Computed values

| Compound | Space group | System | Theory | Result |
|---|---|---|---|---|
| orthorhombic FeSbS | Fdd2 | spin polarization neglected | DFT-PBE | bulk modulus 120 GPa |
| rhombohedral RaFeO3 | R-3m | - | r2SCAN+U | volume 14 Å³ per atom |
| tetragonal Rb2ZnCrF6 | P4/mmm | - | DFT-HSE06 | volume 15 Å³ per atom |
| trigonal ScTiSe2 | P-3m1 | - | DFT-r2SCAN | bulk modulus 82 GPa |
| Li2MnN2 | Ibam | - | DFT-HSE06 | calculated least direct gap 2.14 eV |
| hexagonal CsVI3 | P63/mmc | - | DFT-PBE | density 4.59 g/cm³; energy above competing phases -20 meV/atom; cohesive energy 2.95 eV/atom |
| orthorhombic Na2AuBi | Cmcm | - | DFT-r2SCAN | net moment 0.0 μB per atom |
| trigonal MnNbI6 | P-31m | - | r2SCAN+U+rVV10 | energy of formation -0.6 eV per atom |
| rhombohedral Cs2Si2S5 | R3 | - | r2SCAN+rVV10 | volume 32 Å³ per atom |
| triclinic LiCaAgC4 | P1 | - | DFT-r2SCAN | calculated band gap 3.1 eV |
| rhombohedral La2MgCoO6 | R-3 | double counting: following, kelvin: 600 | PBEsol+DMFT at 600 K, paramagnetic | gap of the paramagnet by DMFT 0.7 eV; paramagnet's largest lasting local moment along one axis by DMFT 1.0 μB; largest instantaneous local moment along one axis by DMFT 1.53 μB |
| YSc(OH)6 | R-3 | - | DFT-r2SCAN | electronic permittivity by r2SCAN 2.95 |